Calculated properties

Calculations on Re_Mo+V_S defect complex in free-standing 2H-MoS2 single layer with r2SCAN+rVV10 yield a charge state with the lowest formation energy at midgap E_F of 0.00 e.